compound & symmetry & system & theory & net spin magnetisation per cell [μ_B] & highest spin magnetic moment among all atomic sites [μ_B] & maximum magnitude of the site-projected orbital moment [μ_B] \\
\hline
ZrBaN$_2$ & #122 & C dopant on a N site, 25% C & PBEsol+SOC & 0.987 & 0.303 & 0.003 \\